Within r²SCAN, ScPtP (P-62m, hexagonal) is found to have an energy of formation of -1.33 eV/atom. Experiment gives Ag2S (α) a formation enthalpy of -32 kJ/mol, or -0.111 eV/atom (298 K). Ag2S (P43212, tetragonal) was studied in r²SCAN, where its energy of formation equals -0.10 eV/atom.